Calculated properties

DFT-r2SCAN predicts that the (101) surface of PrZnSbO (space group P4/nmm, tetragonal) (terminated by Pr over ZnO) (remark: 4f levels left out) has an energy of occupied surface states above the valence band maximum of 0.20 eV and a half the trace of the surface stress tensor (tensile positive) of 0.2 N/m.

DFT-r2SCAN gives the neutral Pt vacancy in NiAs-type PtSn (Pt-rich) an E_f (unrelaxed) of 1.67 eV and a change in total magnetization of 0.0 μ_B.

DFT-HSE06 gives a defect pair of a N atom occupying a S lattice site and H in an interstitial position in 2H-molybdenum disulphide (remark: shallow levels aren't counted) a stable charge state for all Fermi levels in the gap of 0 e.

r2SCAN+rVV10 predicts that a self-trapped hole (STH) in alpha-tin monoselenide (remark: no self-trapped carrier was found) has an E_trap of 0.00 eV.